Simulation summary

formula & space group & method & result \\
\hline
Ca$_2$NiFeN$_2$ & Pmmm & r²SCAN & Ca-site V$_{zz}$ -2.45 ×10²¹ V/m²; η$_Q$(Ca) 0.22; magnitude of e²qQ/h at the Ca site 2.42 MHz; highest Ca NQR frequency 0.516 MHz; Ni-site V$_{zz}$ -2.67 ×10²¹ V/m²; η$_Q$(Ni) 0.10 \\
LiBa$_4$Pa$_3$S$_{12}$ & Im$\bar{3}$m & r2SCAN+rVV10 & Li-site V$_{zz}$ 0.00 ×10²¹ V/m²; Ba-site V$_{zz}$ -2.16 ×10²¹ V/m²; η$_Q$(Ba) 0.00; magnitude of e²qQ/h at the Ba site 12.3 MHz; highest Ba NQR frequency 6.15 MHz; Pa-site V$_{zz}$ -12.0 ×10²¹ V/m² \\
V$_2$IrC & R3m & r²SCAN & density of states at the Fermi energy 0.43 per eV per atom \\
La$_2$IrPtIn$_4$ & Amm2 & r²SCAN & density of states at the Fermi energy 0.60 per eV per atom \\
U2PH2Se & P-3m1 & r²SCAN & net magnetization 0.0 μ_B/atom \\
Sc$_3$Ag$_4$Si$_4$ & Immm & r²SCAN & L* value 77; a* (CIELAB colour) 1; color parameter b* 2; chroma in the CIE L*a*b* colour space 3 \\
C$_5$H$_4$ClNO$_3$S & P2$_1$/c & r2SCAN+rVV10 & N 2p orbital occupancy per atom 3.5; occupied N 2p band centre relative to the VBM -6.64 eV; S 3p orbital occupancy per atom 1.5; occupied S 3p band centre relative to the VBM -6.26 eV; Cl 3p orbital occupancy per atom 5.0; occupied Cl 3p band centre relative to the VBM -2.85 eV \\
MnCr$_2$VTe$_6$ & R3 & r2SCAN+rVV10 & log-log slope of magnetic moment versus volume 0.60; bulk modulus 60.0 GPa \\
Mn$_2$Ti$_3$V(PO$_4$)$_6$ & P1 & r2SCAN+U & shortest P–O bond length 1.50 Å; shortest Ti–O bond length 1.86 Å; shortest V–O bond length 1.94 Å; shortest Mn–O bond length 2.20 Å \\
Sb(SeO$_3$)$_2$ & R3 & r2SCAN+rVV10 & unscreened intraband plasma energy 1.86 eV; unscreened plasma energy (minimum over polarisation directions) 0.75 eV; lowest-energy plasmon 1.00 eV; interband transition threshold 2.57 eV; width Δ(ħω) of the transparency band above the plasmon 1.57 eV; solar absorptivity of the opaque material 81 % \\
CaAuSi & C2/m & r²SCAN & formation energy from the elements -0.7 eV/atom \\
Cr(NH$_3$)$_2$HP$_2$O$_7$·3H$_2$O & P$\bar{1}$ & r2SCAN+U+rVV10 & ratio of bulk to shear moduli (K/G) 1.82; longitudinal wave velocity 4.51 km s⁻¹; transverse acoustic velocity 2.54 km s⁻¹; Debye velocity 2.83 km s⁻¹; θ$_D$ 409 K; amorphous limit of the lattice thermal conductivity 1.3 W/mK \\